BiSbTe$_{3}$ in P2/m, monoclinic, zinc-on-antimony substitution (Zn$_{Sb}$), alloy with an ordered atomic arrangement by DD-RSH-CAM → closest zinc–tellurium distance, charge state -1 2.65 Å, Zn off-site displacement, q = -1 1.11 Å